Task: estimate the DFT-PBEsol result for Cr at the Co position in Heusler Co₂MnGa (on 1 of 16 sublattice sites) (remark: doubtful).
Answer: substitution energy 0.4 eV

Q: What does mBEEF give for Ge at the Ga position in Ir₂ZnGa in Fm3̄m (on 1 of 8 sublattice sites) (remark: doubtful: it includes the strain energy of another functional's geometry)?
A: The substitution energy is 0.2 eV.

Task: estimate the PET-MAD-S 1.6 (machine-learned potential) result for CaZnSn in F4̄3m.
Answer: heat of formation -0.5 eV per atom

Q: What does BLYP give for TiMoNi₂Al₄ in Pmm2?
A: The DOS near E_F (about ±0.4 eV) is 0.662 states/eV per atom.

Q: What does DFT-PBEsol give for the V₉Ir(100) surface in C2/m (18.0 Å thick film)?
A: The work function φ is 3.9 eV.

Task: estimate the TASK result for YScCu₂O₄ in P3̄m1.
Answer: calculated largest gap near E_F 3.218 eV and calculated electronic gap between occupied and empty levels 3.218 eV

Task: estimate the DFT-HSE06 result for a neutral Li interstitial defect in Ag₃As₂O₈ in P1̄ (relative to the pure elements, supercell of 26 atoms) (remark: doubtful: it includes the strain energy of another functional's geometry).
Answer: defect formation enthalpy ΔH_f -4.1 eV

Task: estimate the DFT-HSE06 result for the Ag₄Al(110) surface in I4/m (4.5 Å thick film) (remark: doubtful: it includes the strain energy of another functional's geometry).
Answer: surface energy 1.0 J/m^2